First-principles data

formula & symmetry & case & theory & remark & result & expt. \\
\hline
β-Ga2O3 & C2/m & -1.5% biaxial strain in the (010) plane & DD-r2SCANH & - & computed lowest direct bandgap 5.659 eV & unstrained Ga2O3 (β, C2/m): smallest direct gap = 4.9 eV (ARPES) \\
MnPd₂Pt & P4/mmm & - & PBEsol & - & average volume per atom 14.3 A^3/atom & - \\
MgPd₂Ag & Fm-3m & - & HSE03 & - & average DOS within approximately ±0.2 eV of the Fermi level 0.160 states/eV per atom; ⟨vF⟩ 11.65 10⁵ m/s & - \\
Sr₂ZnO₂Cl₂ & C2/m & - & r2SCAN+D3(BJ)-ATM & - & average volume per atom 20.1 A^3/atom & - \\
ZrVC₂ & P6₃/mmc & - & r2SCAN & - & density 6.362 g cm⁻³; mean distance to the closest neighbouring atom 1.933 Å; unit cell dimension a 3.276 Å; c-axis lattice parameter 9.332 Å; mean bond length between the Zr site and its 6 nearest neighbours 2.427 Å & - \\
Sc2Ga2AlAs5 & I-4m2 & - & r2SCAN & - & conduction-band effective mass 0.21 m_e & - \\
Ba₄AsSbBr₂ & P2/m & - & PET-MAD-S 1.6 (machine-learned potential) & - & bulk modulus 24 GPa & - \\
Rb₂PtSe₂ & Immm & - & HSE06 & - & computed lowest direct bandgap 2.661 eV & - \\
SrN₃F & P2₁/m & - & r2SCAN & - & static εr 6.9 & - \\
CsRbAs2H2 & Cm & - & LDA & doubtful: it includes the strain energy of another functional's geometry & enthalpy of mixing ΔH_mix from the C2/m end members CsAsH and RbAsH 5.408 meV per atom & - \\
HfZrVN3 & P3m1 & - & LDA & not the ground state; doubtful & computed band gap 0.00 eV & - \\
Ag₃CuIn₂ & Pm & [001], [010] shear strain component = +0.75% & HISS & - & computed band gap 0.00 eV & - \\
NdCu₂Ge₂ & I4/mmm & - & HSE06 & without LO-TO splitting & highest optical phonon frequency at Γ 247 cm^-1 & - \\
Ta₂Cu & Fmmm & - & HSE06 & - & transverse sound velocity vt of the polycrystalline aggregate 1.983 km s⁻¹; θD from the mean sound velocity 262.8 K & - \\
Sr₂CdAsSb & Cmc2₁ & - & DD-RSH-CAM & - & computed band gap 1.04 eV & - \\
ZrRh₂Ag & P4/mmm & - & PET-OMat-S (machine-learned potential) & - & C44 96.20 GPa; Hill-averaged Poisson ratio 0.307; longitudinal wave speed cL in a polycrystal 5.097 km s⁻¹; transverse sound velocity vt of the polycrystalline aggregate 2.689 km s⁻¹; θD from the mean sound velocity 353.2 K & - \\
Au₂Zn₃ & R-3m & with the lattice vectors of Pd₂Zn₃ & PBEsol & - & average DOS within approximately ±0.2 eV of the Fermi level 0.215 states/eV per atom & - \\
SrCaAu₂Ga₂ & P-3m1 & +1.5% [1-100] uniaxial strain & WC & - & average DOS within approximately ±0.2 eV of the Fermi level 0.548 states/eV per atom & - \\
MoPd₃Se₈ & R-3 & - & r2SCAN & - & average DOS within approximately ±0.4 eV of the Fermi level 0.583 states/eV per atom; Hill shear modulus 35.69 GPa; E_VRH 95.52 GPa; maximum phonon frequency at Γ (simulation cell) 229.1 cm^-1; enthalpy of mixing ΔH_mix from the Pbca end members PdSe₂ and MoSe₂ -11.36 meV per atom; Hill-averaged Poisson ratio 0.338 & - \\
BaTiP₂O₈ & P-3m1 & - & MACE-MPA-0 (machine-learned potential) & - & average volume per atom 14.7 A^3/atom & - \\
ScHfTi₂C₄ & P2/m & - & HSEsol & - & average DOS within approximately ±0.2 eV of the Fermi level 0.244 states/eV per atom & - \\
La2Al3Ge & Pmm2 & - & HSE06 & - & computed band gap 0.00 eV & - \\
SrCaGe₂Se₄ & P2/m & -2.4% (001) biaxial strain & WC & - & average volume per atom 24.6 A^3/atom & - \\
Sc₂Ge & P4/nmm & - & PET-MAD-S 1.6 (machine-learned potential) & - & bulk modulus 74 GPa & - \\
Mg₂Sc₆NO & Fm-3m & - & PBEsol & doubtful & ρ(300 K) 33.4 uOhm cm & - \\
GaAl₃As₂PSb & Pm & +0.5% (001) biaxial strain & HSE06 & - & computed band gap 0.95 eV & - \\
MoPt2-type VNi₂ & - & +1.6% (010) biaxial strain & MEAM (force field) & doubtful: it relaxed to a cell whose proportions differ from the given one's by over 8% & total energy per atom referenced to zero strain 9.268 meV per atom; ⟨σ∥⟩ (tension positive) 7.240 GPa & - \\
rock-salt lanthanum monoxide & Fm-3m & +3% (001) biaxial strain & PBEsol & - & ρ(300 K) 18.6 uOhm cm & unstrained LaO (NaCl type, Fm-3m): resistivity = 270 μΩ cm (300 K) \\
Cs₂Ag₃H₅ & C2/m & - & r2SCAN+D4 & - & computed lowest direct bandgap 1.826 eV & - \\
AlSiO₃ & P-31m & - & vdW-DF3-opt1 & - & average volume per atom 10.9 A^3/atom & - \\
Mg₃VO₄ & P2/c & - & r2SCAN+rVV10 & - & formation energy from the elements -2.83 eV per atom & - \\
rhombohedral lanthanum gallate & - & +2.4% [1-100] uniaxial strain & r2SCAN & - & c-axis lattice parameter 13.29 Å; density 7.157 g cm⁻³; mean distance to the closest neighbouring atom 2.066 Å; min. La–1NN distance 2.432 Å; longest La–neighbour distance in the first coordination sphere 2.439 Å; average lateral strain -0.680 % & unstrained LaGaO3 (high-temperature, LaAlO3 type, R-3c): a = 5.579, c = 13.54 Å (high-temperature phase, hexagonal axes); unstrained LaGaO3 (perovskite, Pnma): density = 7.208 g/cm³ (from unit-cell volume) \\